DFT results

formula; space group; theory; result
BaLaCuS3; Pnma; r²SCAN; "Ba-site Vzz 2.56 ×10²¹ V/m²; η of the EFG at Ba 0.05; Ba quadrupolar coupling constant CQ (absolute value) 14.6 MHz; highest pure quadrupole resonance frequency of barium 7.31 MHz; La-site Vzz -3.67 ×10²¹ V/m²; η of the EFG at La 0.75"
SrMg2ZnGa; I4mm; r²SCAN; "Sr-site Vzz 3.47 ×10²¹ V/m²; η of the EFG at Sr 0.00; Sr quadrupolar coupling constant CQ (absolute value) 25.6 MHz; highest pure quadrupole resonance frequency of strontium 4.27 MHz; Mg-site Vzz 0.37 ×10²¹ V/m²; η of the EFG at Mg 0.53"
PaHgNaCl₆; P-31c; r2SCAN+rVV10; "Na-site Vzz 0.167 ×10²¹ V/m²; η of the EFG at Na 0.00; Na quadrupolar coupling constant CQ (absolute value) 0.419 MHz; highest pure quadrupole resonance frequency of sodium 0.210 MHz; Pa-site Vzz 2.59 ×10²¹ V/m²; η of the EFG at Pa 0.00"
Cd₂Na₂Se₂S; C2/m; r2SCAN+rVV10; "Na-site Vzz 1.29 ×10²¹ V/m²; η of the EFG at Na 0.20; Na quadrupolar coupling constant CQ (absolute value) 3.26 MHz; highest pure quadrupole resonance frequency of sodium 1.64 MHz; Cd-site Vzz -3.27 ×10²¹ V/m²; η of the EFG at Cd 0.14"
Cs₁₀Po₄S; I4/m; r2SCAN+rVV10; "Po-site Vzz 1.88 ×10²¹ V/m²; η of the EFG at Po 0.88; S-site Vzz 0.038 ×10²¹ V/m²; η of the EFG at S 0.00; S quadrupolar coupling constant CQ (absolute value) 0.063 MHz; highest pure quadrupole resonance frequency of sulfur 0.031 MHz"
IrTi₂S₆; C2/m; r2SCAN+rVV10; "Ti-site Vzz -3.52 ×10²¹ V/m²; η of the EFG at Ti 0.49; Ti quadrupolar coupling constant CQ (absolute value) 21.0 MHz; highest pure quadrupole resonance frequency of titanium 4.39 MHz"
Ag₂Rh₂La₃Si₄; Immm; r²SCAN; "Rh-site Vzz -4.87 ×10²¹ V/m²; η of the EFG at Rh 0.12; Ag-site Vzz 16.2 ×10²¹ V/m²; η of the EFG at Ag 0.14"
PaAc₂Rb₂S₆; C2/m; r2SCAN+rVV10; "Rb-site Vzz -3.62 ×10²¹ V/m²; η of the EFG at Rb 0.16; Rb quadrupolar coupling constant CQ (absolute value) 11.7 MHz; highest pure quadrupole resonance frequency of rubidium 5.86 MHz; Ac-site Vzz 20.1 ×10²¹ V/m²; η of the EFG at Ac 0.07"
Y₈As₃NSe₄; R-3m; r²SCAN; "As-site Vzz -1.70 ×10²¹ V/m²; η of the EFG at As 0.63; As quadrupolar coupling constant CQ (absolute value) 12.8 MHz; highest pure quadrupole resonance frequency of arsenic 6.82 MHz; N-site Vzz 0.44 ×10²¹ V/m²; η of the EFG at N 0.00"
FrTaBr6; C2/c; r2SCAN+rVV10; "Fr-site Vzz -1.34 ×10²¹ V/m²; η of the EFG at Fr 0.11; Ta-site Vzz -1.54 ×10²¹ V/m²; η of the EFG at Ta 0.66; Ta quadrupolar coupling constant CQ (absolute value) 118 MHz; highest pure quadrupole resonance frequency of tantalum 24.1 MHz"
CrRu₂Ge; P4/mmm; r²SCAN; "Ru-site Vzz 0.94 ×10²¹ V/m²; η of the EFG at Ru 0.22; Ru quadrupolar coupling constant CQ (absolute value) 10.4 MHz; highest pure quadrupole resonance frequency of ruthenium 3.10 MHz; Cr-site Vzz -1.61 ×10²¹ V/m²; η of the EFG at Cr 0.00"
Sc2MgIr4Al; P4/mmm; r²SCAN; "Mg-site Vzz 0.10 ×10²¹ V/m²; η of the EFG at Mg 0.00; Mg quadrupolar coupling constant CQ (absolute value) 0.486 MHz; highest pure quadrupole resonance frequency of magnesium 0.146 MHz; Al-site Vzz -0.05 ×10²¹ V/m²; η of the EFG at Al 0.00"
Mg3Pd4Si; I4/mmm; r²SCAN; "Pd-site Vzz -1.39 ×10²¹ V/m²; η of the EFG at Pd 0.64; Pd quadrupolar coupling constant CQ (absolute value) 22.1 MHz; highest pure quadrupole resonance frequency of palladium 6.22 MHz; Si-site Vzz 0.51 ×10²¹ V/m²; η of the EFG at Si 0.00"
InCuCl₄; I-4; r2SCAN+rVV10; "Cu-site Vzz -0.95 ×10²¹ V/m²; η of the EFG at Cu 0.00; Cu quadrupolar coupling constant CQ (absolute value) 5.07 MHz; highest pure quadrupole resonance frequency of copper 2.53 MHz; In-site Vzz -0.67 ×10²¹ V/m²; η of the EFG at In 0.00"
TaCaO₂N; P2₁/c; r²SCAN; "Ca-site Vzz 1.59 ×10²¹ V/m²; η of the EFG at Ca 0.88; Ca quadrupolar coupling constant CQ (absolute value) 1.57 MHz; highest pure quadrupole resonance frequency of calcium 0.308 MHz; N-site Vzz -3.20 ×10²¹ V/m²; η of the EFG at N 0.41"
Co₂FeW; P4/mmm; r²SCAN; "W-site Vzz 1.61 ×10²¹ V/m²; η of the EFG at W 0.00; Fe-site Vzz 2.83 ×10²¹ V/m²; η of the EFG at Fe 0.00; Co-site Vzz 0.62 ×10²¹ V/m²; η of the EFG at Co 0.43"